We ran r2SCAN on Al3B3N3SbP2 (space group P31m) and found that its average volume per atom is 12.3 Å3/atom.
We ran LDA on Ti2NiAl3 (space group R-3m) and found that its electronic density of states near the Fermi level (within about 0.2 eV) is 1.091 states/eV per atom.
We ran HSE06+D3(BJ) on C4H7BrINS2 (space group Cc) (at 12 GPa) and found that its computed direct gap Eg,dir is 3.211 eV.
When Zr2CoNiSi2 (space group R-3m) is calculated with r²SCAN+rVV10, the computed VBM–CBM gap is 0.00 eV.
When Cu3Pd2Ni2Co (space group P4mm) is calculated with PET-OMat-S (machine-learned potential), the G_Hill is 56.01 GPa, the VRH Young's modulus is 150.8 GPa, the C11 is 223.9 GPa, the C12 is 114.4 GPa, the C13 is 152.3 GPa and the C33 is 184.6 GPa.
We ran r2SCAN on GdSBr (space group P4/nmm) and found that its average volume per atom is 23.9 Å3/atom.
When Al4Ga2As3Sb3 (space group P3m1) is calculated with PBEsol, the bulk modulus is 59 GPa.
We ran GFN1-xTB (tight binding) on PbCu6 (space group R-3m) (remark: doubtful: it relaxed to a cell whose proportions differ from the given one's by over 8%) and found that its average volume per atom is 15.9 Å3/atom.
We ran HSE06+D3 on C14H4S12 (space group P-1) (+3% [010] uniaxial strain, lateral dimensions fixed) (remark: doubtful: the cells may differ in a second way, such as a distortion that only some of them made, so their differences needn't come from the stated change) and found that its computed direct gap Eg,dir is 2.172 eV, its E_strain is 0.411 meV per atom and its applied uniaxial stress (σ > 0 for tension) is 0.342 GPa.
We ran GW (G0W0 from r²SCAN) on ordered W0.75Mo0.25O3 (space group I4mm) and found that its computed direct gap Eg,dir is 1.093 eV and its median optical transition energy E_med is 5.368 eV.
We ran HSE06 on Be4CsAs3 (space group P4/mmm) (-3% [001] uniaxial strain) and found that its computed direct gap Eg,dir is 1.287 eV, its directional harmonic mean hole mass ⟨1/mh*⟩⁻¹ is 0.268 m₀, its E_strain is 3.852 meV per atom and its applied uniaxial stress (σ > 0 for tension) is -2.192 GPa.
When Al2CS (space group I-42d) is calculated with MS2, the formation enthalpy is -0.68 eV/atom.
When W2ReS4Se2 (space group Cm) is calculated with rev-vdW-DF2, the electronic density of states near the Fermi level (within about 0.2 eV) is 0.470 states/eV per atom.
When C10H7N3 (space group P-1) (under biaxial strain of +2.4% in the (010) plane) is calculated with r²SCAN+D3(BJ), the a-axis lattice constant is 6.800 Å, the b-axis lattice constant is 6.765 Å, the length of lattice vector c is 9.597 Å, the volumetric mass density is 1.355 g/cc, the average nearest-neighbor distance ⟨dNN⟩ is 1.149 Å and the minimum distance from H to its nearest neighbors is 1.013 Å.
When hcp Ni (space group P63/mmc) (under biaxial strain of -1% in the (10-10) plane) is calculated with PBEsol, the net magnetic moment μ is 0.59 μB per atom. Experiment gives unstrained Ni (Fm-3m) a saturation moment per atom of 0.6 μB (bulk value).
When AlNi5Fe (space group P4/mmm) is calculated with PBEsol (remark: not the ground state), the longitudinal acoustic velocity (polycrystalline average) is 5.792 km s⁻¹, the isotropic aggregate VS is 2.908 km s⁻¹ and the Debye temperature from elastic constants is 427.5 K.
We ran HSE06 on CsNaGeF6 (space group P312) and found that its average volume per atom is 19.3 Å3/atom.
We ran r2SCAN on AlNb2TiC2 (space group P63/mmc) and found that its a-axis lattice constant is 3.097 Å, its length of lattice vector c is 18.88 Å, its volumetric mass density is 6.030 g/cc, its average nearest-neighbor distance ⟨dNN⟩ is 2.282 Å, its minimum distance from Nb to its nearest neighbors is 2.157 Å and its distance from Nb to its farthest first-shell neighbor is 2.157 Å.
When C3I3N3 (space group R-3c) (at 3 GPa) is calculated with HSE06+D3, the average electron effective mass is 0.89 m₀.
We ran LDA on NiFe2B (space group Pnma) (+4.5% [001]/[100] shear strain) and found that its net magnetic moment μ is 1.05 μB per atom.
When PtCr (space group P4/mmm) (-3% [001] uniaxial strain, lateral dimensions fixed) is calculated with LDA, the electronic density of states near the Fermi level (within about 0.4 eV) is 1.051 states/eV per atom and the largest local spin magnetic moment μ_spin is 1.490 μB. Experimentally, unstrained PtCr (CuAuI type, P4/mmm) has an ordered moment of 2.24 μB (for Cr, 300 K, atomically ordered).
When La4Se3 (space group R-3m) is calculated with rev-vdW-DF2, the lowest optical phonon frequency at Γ (imaginary shown as negative) is 47.10 cm⁻¹.
We ran HSE06 on Pt6Ag2Zn (space group Fmmm) (+1.2% biaxial strain in the (001) plane) and found that its electronic density of states near the Fermi level (within about 0.2 eV) is 0.542 states/eV per atom, its E_strain is 3.573 meV per atom and its average in-plane stress (tensile positive) is 2.841 GPa.
We ran HISS on Pb2RuCaO6 (space group R-3) (R-3 site ordering, fraction of unlike pairs = 50%) (remark: doubtful: it includes the strain energy of another functional's geometry) and found that its total energy with respect to the R-3 configuration with 57% unlike-atom pairs is 18.56 meV per atom.